First-principles data

Q: What does LDA give for tetragonal ordered Ta₀.₅Nb₀.₅Ru in I4/mmm, #139 (remark: doubtful: it includes the strain energy of another functional's geometry)?
A: The enthalpy of formation is -0.20 eV/atom.